Simulation summary

| crystal | space group | case | theory | remark | electron-phonon interaction constant lambda | conduction-electron mean free path at 300 K [nm] |
|---|---|---|---|---|---|---|
| monoclinic Zr$_{3}$TaSi$_{4}$ | Pm, monoclinic | - | r2SCAN | - | 0.407 | 6.545 |
| orthorhombic TiWCN | Pmn2$_{1}$, orthorhombic | - | r2SCAN | doubtful | 1.018 | 1.319 |
| orthorhombic Ti$_{6}$N | Cmmm, orthorhombic | - | r2SCAN | - | 0.360 | 3.252 |
| orthorhombic TaGeSi | Fdd2, orthorhombic | on the lattice of MoGeSi | PBEsol | - | 0.373 | 8.448 |